Calculated properties

With ωB97M-V/SMD//B3LYP-D4, we obtain for the third transition state in the aqueous oxidation of the Si-H bond of SiF3-H by peracetic acid with HF (3 further explicit waters, etchant at 1 mol/L, its parts already together, multistep oxidation; at this point: H-O forms, Si-H breaks and O-O breaks) a Si(central)–H(leaving) Wiberg index of 0.60, a q$_{IAO}$(central Si) of 1.80 e and an IAO charge on the leaving H of -0.22 e.